Calculations on C4H8CuO6 (P-1) with r²SCAN+rVV10 yield a Weiss temperature θ_W of -99 K.

With r²SCAN+U, we obtain for Sr2CoPdO6 (P-1) a Weiss temperature θ_W of -75 K.

With r2SCAN meta-GGA, we obtain for Ta4Nb3Co6 (R-3m) a Weiss temperature θ_W of -150 K.

Calculations on columbite-(Fe) (iron(II) niobate) with r²SCAN+U yield a Weiss temperature θ_W of 3.2 K.